Simulation summary

crystal, space group, case, method, remark, result
BeP2, C2/c, (11-1) surface, "HSE06, as a correction to r2SCAN+rVV10", about 0.5 eV less on a face of like energy, HSE06 ionization potential 5.39 eV; electron affinity χ of the lowest-energy surface calculated with HSE06 3.85 eV
GaCrTeO6, P42nm, (110) surface, "HSE06, as a correction to r2SCAN+rVV10", -, HSE06 ionization potential 8.31 eV; electron affinity χ of the lowest-energy surface calculated with HSE06 4.73 eV
Hg2Sb3Cl, C2/c, (110) surface, "HSE06, as a correction to r2SCAN+rVV10", -, HSE06 ionization potential 5.31 eV; EA (HSE06) 4.24 eV
Na2AsSe2S, C2/m, (110) surface, "HSE06, as a correction to r2SCAN+rVV10", the crystal distorts in a learned potential, HSE06 ionization potential 5.64 eV; EA (HSE06) 3.57 eV
(010) Na2MgSiO4 surface, "Pc, #7", -, "HSE06, as a correction to r2SCAN", about 0.4 eV less on a face of like energy, HSE06 ionization potential 6.59 eV; EA (HSE06) 0.95 eV
(10-12) Ca4Ta2O9 surface, "P-3c1, #165", -, "HSE06, as a correction to r2SCAN", -, HSE06 ionization potential 6.69 eV; EA (HSE06) 0.39 eV
(010) MgCd2Te3 surface, "Cc, #9", -, "HSE06, as a correction to r2SCAN+rVV10", -, HSE06 ionization potential 6.00 eV; EA (HSE06) 3.85 eV
(001) HgP surface, "C2/m, #12", -, "HSE06, as a correction to r2SCAN+rVV10", -, HSE06 ionization potential 4.84 eV; EA (HSE06) 4.35 eV
alpha-LiGaO2, R-3m, (10-14) surface, "HSE06, as a correction to r2SCAN+rVV10", -, HSE06 ionization potential 7.16 eV; electron affinity χ of the lowest-energy surface calculated with HSE06 0.92 eV
(001) Ba2HfO4 surface, "I4/mmm, #139", -, "HSE06, as a correction to r2SCAN+rVV10", -, HSE06 ionization potential 4.53 eV; electron affinity χ of the lowest-energy surface calculated with HSE06 -0.32 eV
Mg4Te3Se, Pmm2, (010) surface, "HSE06, as a correction to r2SCAN+rVV10", -, HSE06 ionization potential 6.24 eV; electron affinity χ of the lowest-energy surface calculated with HSE06 3.26 eV
(100) Ba2CdAs2 surface, "Cmc21, #36", atoms: as cut, "HSE06, as a correction to r2SCAN+rVV10", -, HSE06 ionization potential 3.79 eV; EA (HSE06) 2.61 eV
(100) Li2SrGeTe4 surface, "I-42m, #121", -, "HSE06, as a correction to r2SCAN+rVV10", about 1.1 eV less on a face of like energy, HSE06 ionization potential 5.73 eV; EA (HSE06) 5.14 eV
Li2NbOF5, Cm, (010) surface, "HSE06, as a correction to r2SCAN+rVV10", -, HSE06 ionization potential 8.97 eV; EA (HSE06) 2.87 eV
(101) Cu2InBSe4 surface, "I-4, #82", -, "HSE06, as a correction to r2SCAN+rVV10", -, HSE06 ionization potential 5.69 eV; EA (HSE06) 3.93 eV
(001) Ba4Zr3O10 surface, "I4/mmm, #139", -, "HSE06, as a correction to r2SCAN+rVV10", -, HSE06 ionization potential 4.75 eV; EA (HSE06) 0.04 eV